Calculations on CH₃N(CH₃)CH₂CH on a NiSi(010) surface terminated by both Ni and Si atoms (indexed with b < a < c) with RPBE//rev-vdW-DF2 (remark: the same calculation in rev-vdW-DF2 missed its lab check) yield a formation energy w.r.t. CH₄(g) + NH₃(g) + H₂(g) of 4.32 eV. Calculations on the reaction Si3H8(g) + H* → Si2H5* + SiH4(g) (exchange with a surface group; the molecule's Si atom gives one of its own H atoms to the leaving group, and takes the surface's) at a surface Ge atom next to Si on Si(001) surface with a 2×1 surface unit cell and H termination (cell cross-section 2.36 nm² parallel to the surface) with ωB97M-V//r2SCAN+rVV10 (remark: not checked against measurements) yield an Ea from the adsorbed state of 1.83 eV, an ETS relative to separated reactants of 1.22 eV, an energy barrier of the reverse surface reaction, from adsorbed products of 2.13 eV and a ΔE‡_overall, largest rise from any state to a subsequent one, desorption step included of 1.83 eV. Calculations on the reaction O-H* + GaCl3 → O-GaCl2* + HCl on amorphous SiO₂ surface bearing 4.1 OH groups per nm² (cell footprint 1.45 nm²) with r2SCAN+rVV10 (remark: one patch of a glass that a learned potential made; the reference surface relaxed to a lower form; the slab has a lower form) yield a Bader charge of the reacting Ga atom at the transition state of 1.79 e and a Bader charge of the reacting Cl atom at the transition state of -0.48 e. Calculations on gaseous WF3 (name: tungsten trifluoride) with binary-encounter-Bethe (BEB) theory on Hartree-Fock orbitals with an ωB97M-V threshold (remark: not checked against measurements; Hartree-Fock's electronic state may differ from DFT's; a ground state's spin is unsure) yield an electron-impact total ionization cross section (TICS) at 10 eV of 0.171 Å², an electron-impact total ionization cross section (TICS) at 12 eV of 0.552 Å², an electron-impact total ionization cross section (TICS) at 15 eV of 1.05 Å², an electron-impact total ionization cross section (TICS) at 20 eV of 1.98 Å², an electron-impact total ionization cross section (TICS) at 30 eV of 4.17 Å² and an electron-impact total ionization cross section (TICS) at 50 eV of 6.29 Å². Calculations on a Ga atom (neighbours O at 1.84, 1.84 and 1.85 Å; H at 1.57 Å; nearest metal Ga at 3.08 Å; 1.57 Å from the defect) at interstitial H (charge -1; as H on metal; nearest metals Ga at 1.6 Å, Ga at 2.1 Å, Ga at 3.0 Å, Ga at 3.1 Å and Zn at 3.3 Å) in amorphous Ga-Zn oxide (Ga:Zn = 5:1) with LAK on r2SCAN geometries (remark: such values missed their lab check; a learned potential made the glass; usually not the lowest form at this charge; includes a lasting rearrangement of the glass) yield a ⁷¹Ga quadrupole coupling C_Q (eQV_zz/h) of -13.1 MHz and a quadrupole asymmetry parameter η of 0.80. With r2SCAN+rVV10, we obtain for an isolated slab with 8 metal-atom layers built from bulk ferroelectric Pca21 HfO₂ in the (110) orientation (polar c axis, 1 × (3 O → 2 N) per 36 Å² cell on each surface) (remark: not checked against measurements) an effective co-ordination number of cation layer 1, counting inwards from each face and averaging the two of 4.9, an effective co-ordination number of cation layer 2, counting inwards from each face and averaging the two of 6.1, an effective co-ordination number of cation layer 3, counting inwards from each face and averaging the two of 6.8 and an effective co-ordination number of cation layer 4, counting inwards from each face and averaging the two of 6.6. Calculations on single tungsten adatom on suspended monolayer HfS₂ (1T polytype) without defects (adsorption geometry, 48-atom sheet under periodic boundary conditions) with r2SCAN+rVV10 yield a HOMO energy relative to the vacuum level on the atom's side of -5.79 eV and a LUMO energy referenced to vacuum at the atom-bearing face of -4.58 eV. Calculations on an O atom (neighbours In at 2.11 Å (which has 5 O), In at 2.18 Å (6 O), In at 2.18 Å (6 O), In at 2.46 Å (6 O)) in amorphous phase of In-Ga-Zn-O with 2:1:2 cation stoichiometry (defect-free, melt-quenched sample 2, broadened by 1 eV, energy scale aligned to the experimental peak of ZnO) with r2SCAN with half a core hole (remark: such values missed their lab check; a learned potential made the glass) yield an O K-edge onset energy (σ = 0.25 Mb) of 531.37 eV, a centre of gravity of the oxygen K-edge X-ray absorption spectrum over 528–548 eV of 538.11 eV, an O K-edge XAS peak position (1st of 3 peaks) of 533.5 eV, a photon energy of O K-edge absorption peak 2 of 3 of 537.3 eV and an O K-edge XANES peak position (peak 3 of 3) of 539.2 eV.